K4Mo2O6S2·3H2O (C2/c) | r2SCAN | n-type DOS effective mass 6.5 m0 | NC (300 K) 4.2e+20 per cm³ | energy difference between the first and second conduction bands 0.00 eV | hole effective mass mh* 19 m0 | mh* (DOS) 14 m0 | effective density of states at the valence band edge at 300 K 1.3e+21 per cm³
Ni4P4Y3 (Immm) | r2SCAN | CIE 1976 lightness 71 | a* coordinate in CIELAB color space 2 | CIELAB b* (+ yellow, − blue) 4 | colour coordinate C* (CIELAB) 4
AsCu2O7P (Cm) | r2SCAN+U | enthalpy of formation -1.56 eV per atom
GaMgPt4Sc2 (R-3m) | r2SCAN | enthalpy of formation -1.07 eV per atom